According to PET-MAD-S 1.6 (machine-learned potential), B2PSb (R3m, no. 160) has a formation energy from the elements of 0.1 eV atom⁻¹.
In experiments on Ni0.75Pt0.25 (alloy), the saturation moment per atom is 0.44 μB. At the DFT-PBEsol level, Ni3Pt (P2/m, no. 10) shows a magnetic moment per atom of 0.5 μB per atom.
At the MACE-MPA-0 (machine-learned potential) level, Mg3PAs (Cmme, no. 67) shows a bulk elastic modulus of 53 GPa.
At the DFT-r2SCAN level, MoHfCSi (R3m, no. 160) (same cell size and shape as NbMoCSi) shows a near-Fermi-level density of states (DOS, window half-width ≈ 0.2 eV) of 0.490 states/eV per atom and a mean Fermi speed of 3.865 10⁵ m/s.
Measurements on TiMnO3 (R-3) find an ordered moment of 4.6 μB (for Mn, neutron diffraction). According to DFT-PBE, ilmenite-type TiMnO3 has a maximum local spin moment of 4.306 μB.
At the DFT-PBE level, Cd2MgSSe2 (P-3m1, no. 164) (remark: doubtful) shows a static relative permittivity of 37.
According to rev-vdW-DF2, PbMgO2 (P4mm, no. 99) has a formation energy from the elements of -1.8 eV atom⁻¹.
At the SCAN level, ordered Hf0.75Zr0.25O2 (P1, no. 1) (under biaxial strain of +0.75% in the (001) plane) shows an orientationally averaged effective hole mass (harmonic average) of 1.829 m0.
According to DFT-r2SCAN, ScLaMgO4 (I4mm, no. 107) has a lattice parameter a of 3.809 Å, a c lattice constant of 11.83 Å, a mass per unit volume of 5.265 g/cm³ and a nearest-neighbor distance averaged over all atoms of 1.981 Å.
At the DFT-r2SCAN level, Mo2NbN3 (P-3m1, no. 164) shows a volume per atom of 10 Å3/atom.
According to SevenNet-0 (machine-learned potential), NaOH (R3m, no. 160) has a total energy with respect to the P21/m structure of 47.67 meV/atom.
According to PET-OMat-S (machine-learned potential), Al13Os4 (C2/m) (-0.75% uniaxial strain along [100]) has a strain energy of 0.547 meV/atom and a uniaxial normal stress (compression negative) of -1.516 GPa.
At the MACE-MPA-0 (machine-learned potential) level, Pd5Pt3 (Cmm2, no. 35) shows a formation energy from the elements of 0.0 eV atom⁻¹.
According to GLLB-SC, AlGa2P3 (I-4m2, no. 119) (same cell size and shape as Ga2AlAs3) has a calculated smallest direct gap of 1.947 eV.
At the r2SCAN+rVV10 level, PVO3 (P4mm) (at 5 GPa) shows a near-Fermi-level density of states (DOS, window half-width ≈ 0.2 eV) of 0.365 states/eV per atom, a spin polarization near the Fermi level of 57.42 % and a maximum local spin moment of 1.209 μB.
According to PET-OMAD-S (machine-learned potential), fluorite-type CoSi2 (Fm-3m, no. 225) (under biaxial strain of -0.75% in the (001) plane) has a lowest Γ-point phonon frequency excluding acoustic modes (imaginary reported as negative) of 325.0 1/cm.
According to PBE+U, V4HfPb5O15 (Pmm2, no. 25) has a volume per atom of 15 Å3/atom.
At the HSE06@PBE level, SnSiGe2 (I-42d) (-1% biaxial strain in the (001) plane) shows a calculated E_gap of 0.9 eV.
According to r2SCAN+D3(BJ), In2Ga2Sr (Imm2, no. 44) (under biaxial strain of -2.4% in the (010) plane) has a near-Fermi-level density of states (DOS, window half-width ≈ 0.2 eV) of 0.280 states/eV per atom.
At the DFT (LDA) level, Sn2SbVO6 (Pmm2, no. 25) shows a near-Fermi-level density of states (DOS, window half-width ≈ 0.2 eV) of 0.286 states/eV per atom, a spin polarization near the Fermi level of 56.67 % and a maximum local spin moment of 0.626 μB.
According to DFT-PBE, YInAs4Al2N8 (Cm, no. 8) has a mass per unit volume of 4.921 g/cm³, a nearest-neighbor distance averaged over all atoms of 1.936 Å, a lattice parameter a of 14.03 Å, a unit cell dimension b of 7.479 Å, a c lattice constant of 4.388 Å and a conventional-cell β of 101.0 deg.
According to DFT-PBEsol, alpha-Cd3TeO6 (under biaxial strain of -3% in the (010) plane) has a calculated smallest direct gap of 0.638 eV.
At the rigid-ion Morse (force field) level, MgZnSiO4 (I212121) shows a volume per atom of 11 Å3/atom.
At the DFT (LDA) level, PdPtS4 (P21/c, no. 14) shows a calculated smallest direct gap of 0.899 eV.